Formula & Symmetry & Method & Remark & net magnetic moment μ [μB/atom] \\
\hline
ThDy & Pm-3m & r2SCAN & not the ground state & 2.28 \\
full-Heusler MoCo$_{2}$Si & - & PBEsol & doubtful & 0.65 \\